First-principles data

* Ga$_5$Al$_3$P$_2$As$_6$ in Pm, neutral Ga-on-P antisite defect (next to 2 Al and 2 Ga), 32-atom cell: r2SCAN mean outward shift of the defect site's first shell of neighbours 0.083 Å, largest shift of a host atom 0.141 Å
* Mo$_4$Cr$_3$ in P6/mmm, neutral Cr vacancy defect, 28-atom cell: r2SCAN mean outward shift of the defect site's first shell of neighbours -0.047 Å, largest shift of a host atom 0.098 Å
* PtSeTe in P-3m1, neutral Te-on-Pt antisite defect (next to 3 Se and 3 Te), 36-atom cell: r2SCAN+D3(BJ) mean outward shift of the defect site's first shell of neighbours 0.245 Å, largest shift of a host atom 0.303 Å
* NbWCr$_2$ in P4/mmm, neutral Cr vacancy defect, 32-atom cell: r2SCAN mean outward shift of the defect site's first shell of neighbours -0.048 Å, largest shift of a host atom 0.075 Å
* MgMnSn$_4$ in Fmmm, neutral Mn vacancy defect, 24-atom cell: r2SCAN mean outward shift of the defect site's first shell of neighbours -0.032 Å, largest shift of a host atom 0.070 Å
* LaZnSi in P6$_3$/mmc, neutral Zn vacancy defect, 24-atom cell: r2SCAN mean outward shift of the defect site's first shell of neighbours -0.004 Å, largest shift of a host atom 0.082 Å
* Ag$_2$Cu in P-3m1, neutral Ag-on-Cu antisite defect (12-fold site), 36-atom cell: r2SCAN mean outward shift of the defect site's first shell of neighbours 0.050 Å, largest shift of a host atom 0.139 Å
* TaMo$_3$ in P4/mmm, neutral Ta-on-Mo antisite defect (site 2 of 4), 32-atom cell: r2SCAN mean outward shift of the defect site's first shell of neighbours 0.018 Å, largest shift of a host atom 0.019 Å